Simulation summary

formula	system	functional	remark	log10 of the rate of passage through the TS in s⁻¹ per free site from the gas-phase reactant at 1 Torr and 25 °C	log10 of the rate of passage through the TS in s⁻¹ per free site from the gas-phase reactant at 1 Torr and 250 °C	log10 of the rate of passage through the TS in s⁻¹ per free site from the gas-phase reactant at 1 Torr and 600 °C	log10 of the rate constant in s⁻¹ for passage from the adsorbed state through the TS at 25 °C	log10 of the rate constant in s⁻¹ for passage from the adsorbed state through the TS at 250 °C
chlorine-passivated Si(100)-2×1 surface with one chlorine atom on each dimer atom	etch step (*Ge)2(*GeCl)SiCl + HCl(g) → (*Ge)(*GeCl)SiCl2 + *GeH (HCl breaking the Si-Ge back bond; Ge in place of three of the site's Si neighbours), cell area 1.18 nm²	transition-state theory on rev-vdW-DF2//r2SCAN+rVV10	r2SCAN+rVV10 missed its lab check on barriers; a higher saddle may lie on the way	-20.7	-10.6	-5.1	-14.5	-3.4